Calculated properties

## RuAl (ruthenium aluminide) (space group Pm-3m), indium atoms randomly occupying ruthenium lattice sites, 6% of Ru sites, equivalent to 2.8 per 100 total lattice sites
DFT (PBEsol) results
ρ: 7.96 g/cm3
ΔV/V_0 vs. the defect-free crystal with equal site count (uncertainty ≥ 0.5 percentage points): 1.9 %

## Al3Sc (space group Pm-3m), randomly placed Mo atoms on Sc sites, 12.0 per 100 lattice sites, or 48% of the Sc sites
DFT (PBEsol) results
ρ: 3.92 g/cm3
ΔV/V_0 vs. the defect-free crystal with equal site count (uncertainty ≥ 0.5 percentage points): -6.0 %

## solid BiBr3, layered structure, space group C2/m, 2 formula units per primitive cell
rev-vdW-DF2 results
ρ: 5.225 g/cm3
cell edge length parallel to the unique axis: 12.389 Å
frequency of the lowest optical mode at the Γ point: 32 cm^-1